Simulation summary

According to PBE0-D3(BJ)//ωB97X-D3(BJ), the reaction CBr₂(g) + e⁻ → CBr⁺(g) + Br⁻(g) + e⁻ (remark: not checked against measurements) has a reaction threshold energy from thermochemistry at 0 K of 8.40 eV.

According to optB88-vdW//rev-vdW-DF2, the reaction C2H5* → C2H4* + H* on Si-terminated tetragonal WSi2(112) (remark: the same calculation in rev-vdW-DF2 missed its lab check) has a forward barrier E_a,fwd, referenced to the adsorbed reactant of 1.85 eV.

At the LAK with a full core hole on r2SCAN geometries level, an O atom (neighbours Ga at 1.81 Å (which has 4 O), Zn at 1.93 Å (4 O), In at 2.09 Å (5 O)) in amorphous indium gallium zinc oxide with an atomic ratio of In:Ga:Zn = 1:3:2 (pristine, quenched model 4, 1 eV broadening, energies calibrated against the measured ZnO peak) (remark: not checked against measurements; a learned potential made the glass) shows a peak absorption cross section at the oxygen K edge (1st peak out of 3) of 0.99 Mb, an O K-edge XAS intensity at the top of peak 2 of 3 (as a cross section) of 0.49 Mb and an O K-edge XANES peak cross-section (peak 3 of 3) of 0.45 Mb.

At the DFT-r2SCAN level, TaN (Fm3̄m, No. 225) (remark: in r2SCAN the structure is unstable, or nearly so, even before it's strained) shows an a of 4.396 Å. In the lab, it shows a = 4.33 Å (cubic).

At the HSE06 (relaxed in HSE06) level, Cl on O's site in amorphous InGaZnO4 (cooled at 3 K/ps) (at an O site originally bonded to Zn at 1.99 Å, In at 2.03 Å, In at 2.05 Å) (remark: a learned potential made the glass; not checked against measurements; one site in one model; includes a lasting rearrangement of the glass) shows a (1−/1+) thermodynamic transition level below the conduction band edge of -0.67 eV.

At the DFT-PBEsol level, the band of the symmetric Si-N stretch of NH bonded to two Si (mixed with the rock of CH3 bonded to Si; symmetric Si-C stretch of CH3 bonded to Si; one mode per cell) at the reacting site after the step N-H* + SiMe2(NMe2)2 → N-SiMe2(NMe2)* + HNMe2 on (0001)-oriented β-Si₃N₄ with 6.0 NH₂ and 6.0 NH surface species per nm² (cell area 1.5 nm²) (remark: not checked against measurements; the product may have lower forms; less sure, as it couples to atoms that were held; rough, from few k-points) shows a per-cell infrared absorption intensity summed over x and y in the surface plane of 26 km/mol.

According to DFT-HSE06, substitutional rhodium (Rh_Si) in Si (remark: unreliable, as a larger cell changes the relaxation energy greatly) has an average phonon energy for electron capture in charge state +1 of 35 meV.

According to rev-vdW-DF2, the reaction C2H2* → 2 CH* on Al-terminated θ-CuAl2(001) (remark: this method missed its lab check; the surface itself rearranges) has a forward barrier E_a,fwd, referenced to the adsorbed reactant of 1.23 eV and a saddle-point energy with respect to the gaseous reactant of -0.99 eV.

At the ωB97M-V//ωB97X-D3(BJ) level, the formation of H⁺ and ScH(NH₂) by cleavage of the rearranged molecular ion ScH₂(NH₂)⁺ in the gas phase (remark: not checked against measurements) shows a 0 K dissociation energy of 9.74 eV.

According to DFT (LDA), monoclinic (P21/c) Hf₀.₅Zr₀.₅O₂ with La on 6.25% and Ce on 3.12% of cation sites and compensating vacancies on 1.56% of O sites (fully relaxed, single Zr₁₅Hf₁₄La₂CeO₆₃ SQS) has an ε_r^S (static, mean) of 19.8, a smallest principal component of the clamped static dielectric tensor of 16.7, an intermediate principal value of the clamped static dielectric tensor of 20.7 and a highest principal static k value at fixed strain of 22.1.

At the HSE06 at r2SCAN's lattice level, the nitrogen-titanium pair (N_O–Ti_Hf) in monoclinic HfO₂ (P2₁/c, No. 14) (q = +3, 3-coordinate O site, point group C1) (remark: the structure may be metastable in r2SCAN) shows an average distance between the defect N atom and 2 neighboring O atoms of 1.421 Å.

At the DFT-r2SCAN level, titanium solute at the Σ7 CSL symmetric tilt boundary (321)[1̄11] in fcc rhodium (substitutional at the most compressed Rh site, one solute per 0.81 nm²) (remark: this method missed its lab check) shows an energy change on moving the solute from a substitutional site in bulk Rh to the segregation site of 0.04 eV.

According to DFT-PBEsol, the non-close-packed step running along [112̄] on the (111) surface of ScAl₃ (L12 structure, unreconstructed, one layer high, from the vicinal (132) surface with terraces 5.8 Å wide, lowest-energy edge termination in PBEsol at midway chemical potentials, whose least coordinated atom is Sc with 6 neighbours, with 0.33 more Sc atoms per period than the crystal and its terraces would have, for the Sc atom with 6 neighbours within 3.46 Å) has a displacement Δz from the ideal bulk site along the outward normal of the vicinal surface of -0.07 Å, an average change from bulk in the lengths of bonds to neighboring atoms of -1.4 % and a centre of gravity of the occupied d states referenced to the Fermi energy of -1.24 eV.

According to r2SCAN+rVV10 on rescaled rev-vdW-DF2 geometries, substitutional As at a top-layer Al site of the Al/Co-terminated CoAl(110) surface (remark: the same calculation in rev-vdW-DF2 missed its lab check on pure metals; the slab may have a lower magnetic state) has a substitutional impurity formation energy (μ_As set by gaseous AsH₃ minus 3/2 H₂, μ_Al by bulk solid Al) of -0.96 eV and a ΔE_seg (this site minus the equivalent site at 4.1 Å depth) of -1.88 eV.

At the r2SCAN+rVV10 on rescaled r2SCAN geometries level, an interstitial hydrogen atom (Hᵢ) in AlTiN₂ (I4₁/amd, No. 141) (minimum-energy configuration, H uptake from H₂ gas) (remark: not checked against measurements) shows a solution energy without ZPE correction of 2.53 eV and a solution energy including r2SCAN zero-point energy of 2.67 eV.

At the r2SCAN + spin-orbit coupling level, MoNi3 (Pmmn) (with the a axis shorter than b) (remark: not checked against measurements) shows a ρλ along the a axis at constant λ of 21.0 ×10⁻¹⁶ Ω m², a (ρ₀λ)_b, constant mean free path of 4.92 ×10⁻¹⁶ Ω m², a ρ₀λ product along c (constant mean free path approximation) of 29.0 ×10⁻¹⁶ Ω m² and an orientation-averaged ρ₀λ figure of merit in the constant-mean-free-path approximation of 10.5 ×10⁻¹⁶ Ω m².